Calculated properties

| compound | symmetry | system | method | remark | result |
|---|---|---|---|---|---|
| amorphous HfO2 film on amorphous Al2O3 | - | O vacancy (charge +2; 4.2 Å into the amorphous Al2O3 from the interface; nearest its centre are Al at 1.9 Å, O at 2.0 Å and O at 2.1 Å) in a stack | PBEsol on HSE06 geometries | atoms' shifts narrowly missed their lab check; one small model of the interface; includes a wider rearrangement of the stack | defect-induced Al 2p BE shift in the initial-state approximation (one atom, 2.7 Å from the defect center) 0.98 eV; defect-induced initial-state O 1s binding-energy shift for one atom 2.8 Å from the defect center (lower-valued of 2 site types at that distance) 0.22 eV; change in O 1s binding energy on introducing the defect (initial-state model, single atom, higher in value of 2 kinds of site 2.8 Å from the defect centre) 0.69 eV; defect-induced O 1s BE shift in the initial-state approximation (one atom, 2.9 Å from the defect center) 0.31 eV; defect-induced Al 2p BE shift in the initial-state approximation (one atom, 3.1 Å from the defect center) 0.53 eV; defect-induced O 1s BE shift in the initial-state approximation (one atom, 3.1 Å from the defect center) 0.47 eV |
| amorphous InGaZnO4 (a-InGaZnO4) | - | O atom (bonded to 2 Ga and 1 Zn; 3.02 Å from the defect) at an O vacancy (charge +2; the missing O was bonded to 1 In, 1 Ga and 2 Zn; nearest metals Zn at 1.9 Å, Ga at 2.0 Å, Zn at 2.4 Å, In at 2.5 Å and Ga at 3.2 Å) | r²SCAN | not checked against measurements; a learned potential made the glass; without the cell's charged background, about 0.2 eV higher per unit of positive charge; with the core hole its sign may differ | initial-state oxygen 1s core-electron binding energy minus its mean value in the film without defects 0.15 eV; initial-state chemical shift of the O 1s XPS binding energy from the same atom's defect-free value 0.03 eV |
| MoSi2 | No. 139 | (001) cleavage through a layer of substitutional N on Si sites, C11b-type structure, N coverage 2.44 nm⁻² (1 per 4 in-plane primitive cells), neutral supercell, cut across a 1.33 Å interplanar gap, both faces Si-terminated | RPBE on rescaled r²SCAN geometries | not checked against measurements | rigid ΔW_sep per N atom (doped minus pure crystal) -2.37 eV; maximum traction under rigid separation (estimated at the r2SCAN peak-traction opening) 26.7 GPa; relative change in peak traction compared with the pure crystal, estimated at the r2SCAN peak opening -17.0 % |
| monoclinic HfO2 | - | complex formed by copper at an interstitial site and scandium at the hafnium position, total magnetic moment 1 μB for q = -1 and 0 μB for q = -2 | r²SCAN | one charge is never the lowest (negative U) | generalized coordinate change ΔQ, charge states -1/-2 2.51 amu^½ Å; largest single-atom relaxation between charge states -1 and -2 0.15 Å |